[DFT (r2SCAN)] Hf3ZrN4 (Pm-3m), neutral Hf vacancy, 32-atom cell: DOS within ~0.4 eV of E_F = 0.282 states/eV per atom
[optB88-vdW] monoclinic Pt3S2Se4 (C2/m, no. 12), neutral sulfur self-interstitial (S_i), 27-atom supercell: DOS within ~0.4 eV of E_F = 0.260 states/eV per atom